First-principles data

With r2SCAN with HSE06 band edges, we obtain for Al on Zn's site in MgZnO2 [Pmc21] (in the growth that favours it most) a ΔHf (EF = E_VBM + Eg/2) of -0.92 eV.
Calculations on V_O migration in rhombohedral Y₃ScO₆ [R-3] (ion charge: -2, path: the easiest) with r2SCAN on a learned potential's paths yield a migration barrier of 0.90 eV.
Calculations on a random solid solution of (GdₓLa₁₋ₓ)₂CuO₄ (x = 0.25) [I4/mmm] with r²SCAN yield a formation energy of -2.9 eV per atom.
Calculations on triclinic Pd(O₂)F₂ [P-1] with HSE yield a theoretical monolayer bandgap Eg of 2.38 eV.